Simulation summary

According to RPBE, the Ru₂PrB₂ (111) surface [Fddd] (remark: on (111), nearest to B and Ru) has an activation barrier Ea for dissociating gaseous N₂ on the surface, calculated with the RPBE functional of 0.68 eV, a dissociation barrier of adsorbed N₂ (RPBE) of 1.54 eV, a N₂ dissociation TS energy (RPBE) of 0.68 eV and a RPBE dissociative adsorption energy of N₂ (adjacent fragments) of -0.39 eV.

At the DFT code (r2SCAN) level, the TiN/HfO₂ (2.75 nm)/SiO₂ (0.4 nm) gate stack with 1 Al and 1 Sc in the cap plane, 3 vacancies in the oxygen plane and 4 vacancies in the contact plane shows a threshold gate voltage of 0.573 V, a log10 of the gate leakage J_leak of -8.17 A/cm², a channel carrier density ns of 1.95 10¹²/cm² and an effective work function of 4.78 eV.

At the Quantum ESPRESSO (PBE, equivalent core) level, the H₂P–Si–O–Si(O)–OH surface dimer under −0.5% strain shows an O 1s BE shift of 0.09 eV and a Si 2p binding energy shift of the left atom of 1.33 eV.

At the DFT-r2SCAN level, RhGdSi₃ [I4mm] shows a maximum atomic magnetic moment μ_max of 7.05 μ_B, a magnetization of 0.00 T, a spin polarization ratio at the Fermi energy (absolute value) of 0.0 % and an E(lowest non-FM order) − E(FM) of -7 meV per magnetic atom.